Calculated properties

monoclinic gallium(III) oxide, carbon interstitial, net magnetization 0 μB (q = +2), 1 μB (q = +1) / DD-r2SCAN + one-dimensional multiphonon theory with HSE06 coupling (remark: one charge is never the lowest (negative U); from an extrapolated curve; other routes probably dominate; such values missed their lab check badly, and real capture can be far faster) / direct multiphonon electron capture cross-section at room temperature, charge state +2: 1.1e-14 cm²
substitutional C_O in the a-Ta2O5-based stack between TiN(001) electrodes, O excess 5.2 nm⁻², at interface 1 in the electrode's terminating plane, bound to 1 Ta + 1 Ti, defect density 8.6×10¹³ per cm² / LAK (remark: one site in one model; the defect moves or rebonds away from this site) / net Bader charge of the C atom: -0.88 e
near-interface Si dangling bond (back bonds: 2 Si, 1 O) in a HfO2/SiO2/Si(001) stack, 0.6 Å into the Si from interface 1, the upper (001) face of Si against SiO2, total charge 0, reaction: Si-H + H2O → Si-OH + H2 / r2SCAN (remark: one path at one site in one model; not checked against measurements) / activation energy of the forward reaction: 3.27 eV
pair of neutral Ca and Y atoms in vacuum, lowest state found, head-on (180° c.m. scattering), c.m. energies / scalar-relativistic LDA (remark: not checked against measurements) / r_min(E = 1 eV): 2.173 Å / r_min(E = 3 eV): 1.943 Å / r_min(E = 10 eV): 1.656 Å / r_min(E = 30 eV): 1.379 Å / r_min(E = 100 eV): 1.070 Å / r_min(E = 300 eV): 0.813 Å
bare Ru(0001), reaction Hf(OtBu)4 → C16H35HfO4* + H* (by C-H scission; Hf(OtBu)4 = tetrakis(tert-butoxo)hafnium) at a full inhibitor layer of pyridine (bound by pyridine → pyridine*; 2.5 per nm²), less one molecule per cell,, 1.57 nm² cell / optB88-vdW//r2SCAN+rVV10 (remark: not checked against measurements) / apparent activation energy relative to the separated reactants: -0.30 eV / E_TS − E_IS, with the adsorbed state as initial state (IS): 0.93 eV / inhibitor-induced shift in transition-state energy (inhibited minus uninhibited surface, each at its best site): 1.42 eV / ΔE_rxn (separated reactants → adsorbed products): -1.21 eV
a-In-Zn-O (cation ratio In:Zn = 1:3), In atom (with a share of the trapped electrons; neighbours O at 2.08, 2.16 and 2.20 Å; nearest metal Zn at 2.57 Å; 4.0 Å from the defect) at interstitial H (charge -1; as a hydroxyl; nearest metals Zn at 2.2 Å, Zn at 2.3 Å, Zn at 2.4 Å, Zn at 2.6 Å and In at 2.8 Å) / r2SCAN (remark: such values missed their lab check, which had only other elements; a learned potential made the glass; it may ionize in a larger cell; metals trap two of the electrons, and in HSE06 such forms are almost never as stable as charge +1) / ¹¹⁵In quadrupolar coupling constant C_Q: -392 MHz / electric field gradient asymmetry parameter: 0.61
ZrO2 on Si(001) with an interfacial SiO2 layer, mean line of the regular O atoms inside the amorphous ZrO2 in a stack / r2SCAN ΔSCF on HSE06 geometries (remark: one small model of the interface; includes this model's interface dipole) / O 1s peak position in binding energy (zero at the Si VBM, one-point experimental calibration): 530.66 eV
B3 aluminum phosphide, zinc on the aluminum site, charge state -1, free-carrier scattering neglected / HSE06 (partly with r2SCAN force constants) + T-matrix and Boltzmann transport (remark: the same calculation in r2SCAN missed its lab check on dopants that give free carriers; the defect's scattering is probably a little low) / defect density threshold for 10% suppression of κ_ph at room temperature: 7e+18 per cm³ / defect density threshold for 50% suppression of κ_ph at room temperature: 1.2e+20 per cm³
non-crystalline In–Ga–Zn oxide with [In]:[Ga]:[Zn] = 3:1:2, In atom (bonded to 5 O at 2.04 to 2.45 Å), pristine, quenched model 6 / LAK on r2SCAN geometries (remark: such values missed their lab check, which had only other elements; a learned potential made the glass) / ¹¹⁵In quadrupolar coupling constant C_Q: -280 MHz
gas-phase addition of BCl3 to WO2Cl2 to form WO(BCl2O)Cl3 / ωB97X-D3(BJ) / Hirshfeld charge on W in the product: 0.73 e / Hirshfeld charge on B in the product: 0.21 e
cyclo[CH(SiCl)CHCHCHCH](ad) → C5H5(ad) + SiCl(ad) on MoSi2(112) (tetragonal, Si-terminated, C5H5 = cyclopentadienyl) / harmonic transition-state theory on rev-vdW-DF2 (remark: this method missed its lab check on barriers; the surface itself rearranges) / log10(k_f/s⁻¹) at 200 °C: 5.2 / log10(k_f/s⁻¹) at 300 °C: 6.8 / log10(k_f/s⁻¹) at 400 °C: 7.9
amorphous In-Zn oxide (In:Zn = 1:5), O atom (bonded to 1 In and 3 Zn; 2.82 Å from the defect) at an O vacancy holding one H (charge -1; as H on metal; the missing O was bonded to 4 Zn; nearest metals Zn at 1.8 Å, Zn at 1.9 Å, Zn at 2.4 Å, Zn at 2.6 Å and Zn at 3.2 Å) / r2SCAN (remark: not checked against measurements; a learned potential made the glass; it may ionize in a larger cell; metals trap two of the electrons, and in HSE06 such forms are almost never as stable as charge +1; without the cell's charged background, about 0.2 eV higher per unit of positive charge; with the core hole its sign may differ) / initial-state oxygen 1s core-electron binding energy minus its mean value in the film without defects: 0.34 eV / initial-state O 1s core-level shift (CLS) from the same atom's binding energy in the pristine structure: 0.14 eV
alpha-aluminum oxide, iron on the aluminum site, charge +2, spin 3/2, about C3 symmetry, nucleus: Al with 6 O at 1.85 to 1.95 Å, 3.3 Å from the atom with the most spin, mean of 3 alike / r2SCAN on HSE06 geometries (remark: the isotropic part lacks core polarization) / ²⁷Al isotropic hyperfine coupling constant: -0.07 MHz / axial part b of the aluminum-27 hyperfine interaction (A∥ = A_iso + 2b): 0.72 MHz
gas-phase dissociative ionization e⁻ + AlCl2(NHMe) → AlCl2⁺ + NHMe + 2 e⁻ / r2SCAN-D4//ωB97X-D3(BJ) (remark: not checked against measurements) / minimum energy thermochemically required for the reaction at 0 K: 11.93 eV
parkerite-type Rh3Bi2S2, DFT structure at the r2SCAN level, a axis longest and c shortest / PBEsol + Boltzmann transport with a constant mean free path (remark: the same calculation in r2SCAN missed its lab check; so anisotropic that a polycrystal's value can lie far from the mean) / apparent carrier density 1/(e·abs(⟨R_H⟩)) at 295 K: 1.81 ×10²² cm⁻³ / Hall mobility per nanometre of carrier mean free path (T = 295 K): 1.03 cm²/(V s)
pair of neutral Y and I atoms in vacuum, lowest-energy electronic solution found, classical scattering integral over the repulsive part of the pair potential, I impact on Y at rest, energy as E_lab / scalar-relativistic r2SCAN (remark: not checked against measurements) / S_n at 243 eV: 691 eV Å² / S_n at 728 eV: 1260 eV Å² / S_n at 2427 eV: 2240 eV Å² / S_n at 7282 eV: 3570 eV Å²
antipolar o-ZrO2 (Pbca) with 18.8% Bi cation substitution compensated by 4.69% vacancies on the O sublattice, fully relaxed, single Zr26Bi6O61 SQS / r2SCAN+rVV10 (remark: not checked against measurements) / shortest axis of the pseudocubic unit cell: 5.077 Å / second-longest pseudocubic lattice parameter: 5.176 Å / pseudocubic long-axis length: 5.340 Å
aqueous cleavage of the Si-N bond of Si(OPO(OH)2)(OH)2-NHSiH3 (a cluster model of nitride in phosphoric acid) by water, microsolvated by 3 additional waters, in pure water, associative channel / LC-ωPBE-D3(BJ)/SMD//B3LYP-D4 (remark: this method missed its lab check) / Gibbs free energy of association of the separated reactants into the reactant complex at 25 °C: -26.6 kJ mol⁻¹ / G(TS1) − G(separated reactants) for Si–O formation at 25 °C: 8.7 kJ mol⁻¹ / Gibbs free energy of the first intermediate (adduct) relative to the separated reactants at 25 °C: 1.0 kJ mol⁻¹ / Gibbs free energy of the second intermediate (adduct) relative to the separated reactants at 25 °C: -30.4 kJ mol⁻¹ / G_rel of the 3rd TS (Si-N bond-breaking step, T = 25 °C, zero at isolated reactants): -7.3 kJ mol⁻¹ / Gibbs free energy of the product complex relative to the separated reactants at 25 °C: -62.4 kJ mol⁻¹
zero-bias junction of FE Hf0.5Zr0.5O2(001) (Pca2_1) with Ti-terminated TiN(111) on both sides, thickness 8 cation planes, ordered alloy, NaCl-type TiN strained to the film, abrupt single-domain model, cubic fluorite as the polarization reference, top interface with 1/2 additional N per outermost cation, polarization up (toward the top) / PBEsol on r2SCAN+rVV10 geometries (remark: the same calculation in HSE06 missed its lab check; a band edge is near the Fermi level in r2SCAN+rVV10, so carriers may spill into the film) / n-type SBH (polarization away from the interface): 0.68 eV / electron barrier Φ_e at the interface with positive bound polarization charge: 0.29 eV / φ_Bp at the interface where P points from the electrode into the film: 3.33 eV / hole SBH at the interface on the head side of the polarization vector: 3.72 eV
palladium silver phosphide (Pd5AgP) in #123, monocrystalline, zero surface specularity, mean over crystallographic orientations / PBEsol + a Boltzmann size-effect model (remark: not checked against measurements; its bulk resistivity comes from a calculation that missed its lab check) / line resistivity at 295 K (5 nm CD, aspect ratio 1): 33.5 uOhm cm / line resistivity at 295 K (10 nm CD, aspect ratio 1): 21.4 uOhm cm / line resistivity at 295 K (20 nm CD, aspect ratio 1): 15.2 uOhm cm / line resistivity at 295 K (50 nm CD, aspect ratio 1): 11.5 uOhm cm
amorphous In-Ga-Zn oxide (In:Ga:Zn = 1:3:2), Ga atom (bonded to 4 O at 1.84 to 1.94 Å), defect-free, quenched sample 3 / r2SCAN with semicore states (remark: such values missed their lab check; a learned potential made the glass) / ⁷¹Ga quadrupolar coupling constant C_Q: 35.9 MHz
non-crystalline In–Ga–Zn oxide with [In]:[Ga]:[Zn] = 3:1:1, In atom (bonded to 6 O; 3.17 Å from the defect) at interstitial H (charge -1; as H on metal; nearest metals Ga at 1.6 Å, Ga at 2.1 Å, Ga at 3.1 Å, In at 3.2 Å and In at 3.2 Å) / LAK on r2SCAN geometries (remark: such values missed their lab check, which had only other elements; a learned potential made the glass; usually not the lowest form at this charge; the sign means little, as η is near 1) / ¹¹⁵In quadrupolar coupling constant C_Q: -188 MHz
gaseous Al(acac)2, name: bis(acetylacetonato)aluminium / ωB97X-D3(BJ) / Hirshfeld charge on Al: 0.60 e / least positive Hirshfeld charge on one acetylacetonato ligand: -0.63 e / most positive Hirshfeld charge on one acetylacetonato ligand: 0.02 e / Hirshfeld ρ_s(Al): 0.02 / lowest Hirshfeld spin population on one acetylacetonato ligand: 0.01 / highest Hirshfeld spin population on one acetylacetonato ligand: 0.97
the reaction SiH3F* → SiH2F* + H* on Si/Ti-terminated C54-TiSi2(131) (axes a < b < c) / rev-vdW-DF2 (remark: not checked against measurements) / energy of reaction with all species adsorbed separately: -0.52 eV
unsupported 8-cation-layer (011) slab cleaved from ferroelectric o-HfO2 (Pca21), polar axis [001], F-substituted surfaces, 2 O per 37 Å² on each face exchanged for 2 F apiece / PBEsol on r2SCAN+rVV10 geometries (remark: not checked against measurements) / E_rel of the parent crystal (reference: bulk monoclinic P21/c): 60.0 meV per cation / vacuum level difference between the polar faces (positive minus negative): -1.74 eV
Mo(N(CH3)2)4 adsorbed on Mo/N-terminated β-Mo2N(001) / rev-vdW-DF2 (remark: this method missed its lab check on binding energies) / adsorption Gibbs free energy ΔG_ads(T, p) at T = 200 °C and p = 10 Pa, harmonic approximation: -2.18 eV / adsorption Gibbs free energy ΔG_ads(T, p) at T = 300 °C and p = 10 Pa, harmonic approximation: -1.81 eV / adsorption Gibbs free energy ΔG_ads(T, p) at T = 400 °C and p = 10 Pa, harmonic approximation: -1.43 eV
methyl-terminated amorphous SiO2 with residual OH (2.8 Si-CH3 and 1.4 OH per nm²), a model of SiOCH, reaction O-H* + MoCl5 → O-MoCl4* + HCl at a full inhibitor layer of acetic acid (bound by AcOH + OH* → C2H3O2* + H2O; 0.7 per nm²), 1.45 nm² periodic slab model / rev-vdW-DF2//r2SCAN+rVV10 (remark: not checked against measurements; one patch of a glass that a learned potential made; the slab may have a lower form) / apparent activation energy relative to the separated reactants: 1.63 eV / E_TS − E_IS, with the adsorbed state as initial state (IS): 2.07 eV / inhibitor-induced shift in transition-state energy (inhibited minus uninhibited surface, each at its best site): 1.69 eV / ΔE_rxn (separated reactants → adsorbed products): -0.11 eV / ΔE_rxn (separated reactants → separated products): 0.20 eV
reaction Ni(Cp)* + H* → Ni* + CpH* on Si-terminated NiSi2(111) / r2SCAN+rVV10//rev-vdW-DF2 (remark: the same calculation in rev-vdW-DF2 missed its lab check; the saddle is only one stage's, and another may be higher; DFT didn't follow the whole path) / ΔE‡ from the separately adsorbed reactants: 1.55 eV
calcium zinc germanide (CaZn2Ge2) in #139, cell and coordinates from the r²SCAN meta-GGA / PBEsol / ρ₀λ product along a (constant mean free path approximation): 18.8 ×10⁻¹⁶ Ω m² / c-axis ρ₀λ figure of merit in the constant-mean-free-path approximation: 21.4 ×10⁻¹⁶ Ω m² / ρ·λ (constant-MFP model, with ρ taken as 3/Tr σ): 19.6 ×10⁻¹⁶ Ω m²
gaseous MoOCl(NEt2), name: chloro(diethylamido)oxomolybdenum / binary-encounter-Bethe (BEB) theory on Hartree-Fock orbitals with an ωB97M-V threshold (remark: not checked against measurements; its ionization threshold is unsure; Hartree-Fock's electronic state may differ from DFT's; a ground state's spin is unsure) / maximum total electron-impact ionization cross section: 20.6 Å² / electron kinetic energy at the ionisation cross-section peak (E_peak): 79 eV
pair of neutral Y and Zr atoms in vacuum, lowest-energy spin-unrestricted solution found / scalar-relativistic PBE0 (remark: unlike r2SCAN's) / N↑ − N↓ at 1.6 Å separation: 1 / N↑ − N↓ at 2.4 Å separation: 1
the reaction CCHC(C)O* → CCC(C)O* + H* on Mo(321) / optB88-vdW//rev-vdW-DF2 (remark: not checked against measurements) / energy of reaction with all species adsorbed separately: 0.06 eV